| compound | system | theory | Ge-O bond distance (bond to the leaving group) [Å] |
|---|---|---|---|
| fourth intermediate in the aqueous cleavage of the Ge-O bond of Ge(OH)2F-OSiH3 (a cluster model of SiGe's oxide) by HF | 3 further explicit waters, etchant at 1 mol/L, associative path; at this point: adduct | B3LYP-D4/C-PCM | 2.070 |